Computed values

Calculations on As2S3O12 (No. 14) with r2SCAN+rVV10 yield a minimum S–O interatomic distance of 1.42 Å and a minimum As–O interatomic distance of 1.82 Å.

With r2SCAN meta-GGA, we obtain for the copper zinc hafnium sulfide Cu2ZnHfS4 (No. 121) a Vzz(S) of -2.78 ×10²¹ V/m², an asymmetry parameter η of the S EFG tensor of 0.99, a magnitude of e²qQ/h at the S site of 4.67 MHz and a S NQR frequency ν_NQR (highest line) of 2.69 MHz.